Computed values

We ran r²SCAN on ordered CaIrIn₁.₅Al₀.₅ (space group Cm, no. 8) and found that its optical absorption per unit volume of a small spherical particle in water between 400 and 700 nm is 19 μm²/μm³ and its optical absorption per unit volume of a small spherical particle in water between 700 and 1350 nm is 6.4 μm²/μm³.